Calculated properties

Crystal & Space group & Case & Functional & Remark & Result \\
\hline
Si$_2$N$_2$O & Cmc2$_1$ & oxygen vacancy, N↑ − N↓ equivalent to 0 μB at q = 0 and 1 μB at q = -1 & HSE06 hybrid DFT & - & mass-weighted displacement ΔQ between the charge states (0/-1) 1.34 amu^½ Å; largest displacement of an atom between the charge states (0/-1) 0.15 Å \\
β-Si$_3$N$_4$ & - & complex formed by carbon incorporated on the silicon sublattice and carbon incorporated on the nitrogen sublattice, charge 0, spin 1/2, on the N site with 3 Si at a mean 1.73 Å, about Cs symmetry, nucleus: N with 3 Si at 1.73 to 1.74 Å, 2.93 Å from the atom with the most spin, mean of 2 alike & HSE06 hybrid DFT & - & net p spin on the atom (in its PAW sphere) 0.007 electrons \\
4H-SiC & - & complex formed by the silicon vacancy and oxygen incorporated on the carbon sublattice, 4H polytype, charge -1, spin 1/2, on the hexagonal site of C and the quasi-cubic site of Si, about C1 symmetry, nucleus: Si with 4 C at 1.84 to 1.90 Å, 1.84 Å from the atom with the most spin & DD-PBE0 on HSE06 geometries & - & net spin on the atom (in its Voronoi cell) 0.016 electrons \\
2H-MoS$_2$ & - & fluorine incorporated on the sulfur sublattice & r2SCAN+rVV10 with HSE06 band edges & this method missed its lab check & transition level above valence band (+1/0) 0.74 eV; transition level below conduction band (+1/0) 0.74 eV \\
gas-phase reaction NbEt5 + NH3 → NbEt4(NH2) + C2H6 & - & - & r2SCAN-D4//PBE0-D3(BJ) & not checked against measurements & reaction enthalpy at 298 K -103.7 kJ/mol \\
elementary step Mo(OH)* → Mo* + OH* on the Si-terminated (112) surface of the tetragonal polymorph of MoSi$_2$ & - & - & rev-vdW-DF2 & the saddle is mainly another motion than the bond's breaking & Mo-O distance in the transition state (breaking bond) 4.15 Å; magnitude of the transition state's imaginary frequency (rigid slab) 372 cm-1; net Bader charge on the adsorbate in the transition state -0.81 e; zero-point correction to the forward barrier -0.01 eV \\
bare W(110) & - & reaction SiH3(NiPr2) → SiH3* + NiPr2* (SiH3(NiPr2) = (diisopropylamino)silane) at a full inhibitor layer of butanethiol (bound by BuSH → C4H9* + S* + ½ H2; 2.7 per nm²), 1.48 nm² cell & r2SCAN+rVV10 & not checked against measurements; an unconfirmed saddle; the inhibitors move aside, over an unknown barrier & transition-state energy (relative to the separated reactants) 0.36 eV; activation barrier (from the adsorbed state) 1.77 eV; shift of the transition-state energy by the inhibitor (inhibited less uninhibited surface, each at its best site) 3.50 eV \\
HCHO(ads) → CH$_2$(ads) + O(ads) on the Cu(111) surface & - & - & rev-vdW-DF2 & not checked against measurements & reaction energy (each species adsorbed separately) 0.45 eV \\
bare anatase TiO2(101) & - & ordered monolayer of the thiol C2H6S (R-SH → RS* + H*, R = ethyl, H* on a surface anion), 5.17 molecules per nm², 2 per cell & optB88-vdW on rev-vdW-DF2 geometries & this kind of calculation missed its lab check; such changes were mostly too negative; protons moved, so the layer isn't quite the equation's product & change in work function on coating (the step in the vacuum level, with no band bending) -1.38 eV \\
overlayer of CN species on the ZrSi$_2$(021) slab terminated by Si atoms (bulk axes c < a < b) & - & A = 0.92 nm² & RPBE//rev-vdW-DF2 & not checked against measurements; the surface itself rearranges; lies above a mixture of thinner and denser layers in rev-vdW-DF2 & mean formation energy per adsorbate (7.6 per nm², against CH4(g), NH3(g) and H2(g)) 2.94 eV; mean formation energy per adsorbate (9.8 per nm², against CH4(g), NH3(g) and H2(g)) 3.04 eV \\
SiH$_4$ on NH-terminated θ-TaN(0001), a complete NH layer occupying the next N sites & - & molecularly adsorbed at 1.12 per nm² & r2SCAN+rVV10 & an idealized termination & net Bader charge on the adsorbate 0.00 e; work function change on adsorption 0.04 eV \\
reaction [ScCl(H$_2$O)$_7$]²⁺ + Cl⁻ ⇌ [ScCl$_2$(H$_2$O)$_5$]⁺ + 2 H$_2$O in aqueous solution & - & - & r2SCAN-D4/SMD//B3LYP-D4 with no outer waters & the same calculation in ωB97M-V/SMD missed its lab check; the method's mean absolute error on like measurements is 8.8 log units & log10 of the binding constant at 25 °C 9.1 \\
amorphous In-Ga-Zn oxide (In:Ga:Zn = 1:3:6) & - & O atom (neighbours Ga at 1.88 Å (which has 4 O), Zn at 2.02 Å (4 O), Zn at 2.03 Å (5 O), Zn at 2.05 Å (4 O)), defect-free, quenched sample 2, 1 eV broadening, energy scale calibrated to ZnO's measured peak & LAK with a full core hole on r2SCAN geometries & not checked against measurements; a learned potential made the glass & peak cross-section of the O K-edge absorption (1st of 3 peaks) 1.05 Mb; peak cross-section of the O K-edge absorption (2nd of 3 peaks) 1.07 Mb; peak cross-section of the O K-edge absorption (3rd of 3 peaks) 0.55 Mb \\
Si self-diffusion along the Σ9 (221)[1-10] symmetric tilt grain boundary in diamond-cubic Si & - & charge 0 & DD-PBE0 & not checked against measurements & formation energy of the Si self-interstitial 2.71 eV \\
substrate-free (001) film of beta-Ga$_2$O$_3$ (C2/m) made up of 6 cationic layers & - & indexed using lattice parameters 12.2, 3.0 and 5.8 Å, 2×1 simulation cell, 1 NH$_3$ per 37 Å² added to each of the two surfaces & r2SCAN+rVV10 & not checked against measurements; sensitive to the arrangement of H; the k-mesh can miss a band edge & electron affinity (from the bulk band edge, mean of both faces) 3.76 eV \\
transition state for the gas-phase ligand-exchange reaction ReF$_6$ + Al(CH$_3$)$_3$ → Re(CH$_3$)F$_5$ + Al(CH$_3$)$_2$F & - & on the doublet potential energy surface & ωB97X-D3(BJ) & - & Al-F distance (forming bond) 2.03 Å; Al-F Mayer bond order (forming bond) 0.27 \\